Au2Zr5N4 (space group R-3m, No. 166) by r²SCAN → density 9.58 g/cm³, energy above competing phases 108 meV/atom, cohesive energy 6.44 eV/atom, states at Fermi level 0.36 per eV per atom
Ag3In (space group P63/mmc, No. 194) by r²SCAN → density 9.92 g/cm³, energy above competing phases -2 meV/atom, cohesive energy 2.81 eV/atom, states at Fermi level 0.31 per eV per atom
Bi12SbO20 (space group I23, No. 197) by r²SCAN+rVV10 → density 9.19 g/cm³, cohesive energy 4.07 eV/atom
BaPa2P4 (space group I-42d) by GGA-PBEsol → density 7.81 g/cm³, energy above competing phases 134 meV/atom, states at Fermi level 0.15 per eV per atom